DFT results

Formula  Space group  Theory  Remark  net magnetic moment μ [μ_B/atom]
Cr8Rh  I4/mmm  r2SCAN  -  0.0
monoclinic Sb$_{2}$Cl$_{7}$F$_{3}$  C2  r2SCAN+D4  -  0.0
tetragonal Sr$_{7}$In$_{3}$O$_{2}$  I4/mmm  r2SCAN  -  0.0
tetragonal Ti$_{2}$Si  I4/mmm  PBEsol  -  0.0
orthorhombic InSbS$_{3}$  Pnma  r2SCAN+rVV10  -  0.0
Sr2Sc2O5  Cmce  HSE06  -  0.0
hexagonal InTaS$_{2}$  P$\bar{6}$m2  r2SCAN+rVV10  -  0.0
orthorhombic SrTb$_{2}$O$_{4}$  Pnma  r2SCAN  4f moments left out  0.0
rhombohedral RbBaBr$_{3}$  R3c  r2SCAN+rVV10  -  0.0
In2Te2Se  Cc  r2SCAN  -  0.0
rhombohedral TiWC$_{2}$  R$\bar{3}$m  r2SCAN  -  0.0
PtRhTe3  R-3m  r2SCAN+rVV10  -  0.0
monoclinic Te$_{2}$O$_{5}$  P2$_{1}$  r2SCAN  -  0.0
orthorhombic ScSnH  Pnma  r2SCAN  -  0.0
triclinic Bi$_{24}$B$_{2}$O$_{39}$  P1  r2SCANh  -  0.0
rhombohedral PbBi$_{2}$Te$_{4}$  R$\bar{3}$m  HSE06+D3  -  0.0
tetragonal HfSiTe  P4/nmm  r2SCAN+rVV10  -  0.0
orthorhombic BaAl$_{2}$Ge$_{2}$  Pnma  r2SCAN+rVV10  -  0.0
monoclinic LiCa$_{3}$Ni  P2$_{1}$/m  r2SCAN  -  0.0
Rb3Se2S  P-62m  r2SCAN+rVV10  -  0.0
SrZrF6  Cmme  r2SCAN  -  0.0
Ba4Y2Fe2O11  Pmc21  r2SCAN+U  -  0.0
rhombohedral V$_{2}$NH  R$\bar{3}$m  r2SCAN  -  0.0
orthorhombic NbRu$_{5}$  Cmmm  r2SCAN  -  0.0
cubic CuMg$_{3}$O$_{4}$  Pm$\bar{3}$m  r2SCAN  -  0.0
SbS2  C2/m  r2SCAN+rVV10  -  0.0
rhombohedral Bi2Te3  R-3m  r2SCAN+D4  -  0.0
Pb2ZrTiO6  P4mm  r2SCAN+rVV10  -  0.0
rhombohedral Pt$_{3}$Pb$_{2}$Te$_{2}$  R$\bar{3}$m  r2SCAN  -  0.0
cubic ordered Cd$_{0.75}$Zn$_{0.25}$S  P$\bar{4}$3m  r2SCAN+rVV10  -  0.0
orthorhombic PdGe  -  PBEsol  -  0.0
chalcopyrite GaAs$_{0.5}$P$_{0.5}$  -  r2SCAN  -  0.0